We ran PBEsol on HSE06 geometries on a H–vacancy defect pair (H(i)–V(N)) in hexagonal boron nitride (at the measured lattice, charge -1, spin 1/2, about Cs symmetry) and found that its total net spin on boron atoms is 0.85 electrons, its total net spin on hydrogen atoms is 0.04 electrons and its total net spin on nitrogen atoms is 0.11 electrons.